DFT results

| Crystal | System | Functional | Remark | Result |
|---|---|---|---|---|
| AlF₃_ads on tungsten (110) | - | detailed balance with unit sticking on RPBE//rev-vdW-DF2 | the same calculation in rev-vdW-DF2 missed its lab check on binding energies | log10 of the desorption rate constant in s⁻¹ (200 °C) 3.3; log10 of the desorption rate constant in s⁻¹ (300 °C) 5.6; log10 of the desorption rate constant in s⁻¹ (400 °C) 7.1 |
| 3-layer stack of MoSi2N4 in AbBcBbA CaAbAaC AbBcBbA stacking | anion positions in capital letters, lowest atomic plane first | optB86b-vdW | not checked against measurements | valence band maximum relative to the vacuum above -5.370 eV; conduction band minimum relative to the vacuum above -3.790 eV |
| zinc-blende Si₀.₅Ge₀.₅ | H interstitial defect, ordered-alloy cell, N↑ − N↓ equivalent to 1 μB with defect charge 0 and 0 μB with defect charge -1 | r2SCAN meta-GGA | one charge is never the lowest (negative U); depends on the cell's size; this method missed its lab check | transition level above valence band (0/-1) 0.04 eV; transition level below conduction band (0/-1) 0.73 eV |
| substitutional Si on Ru sites at the Σ3 (112)[1-10] STGB in CsCl-structured RuAl | number of solute atoms per unit GB area = 1.15 nm⁻² | r2SCAN meta-GGA | - | shortest Si-Ru distance 2.42 Å; shortest Si-Al distance 2.61 Å; Bader charge of the Si solute -0.53 e; expansion normal to the boundary, relative to the clean one -0.01 Å |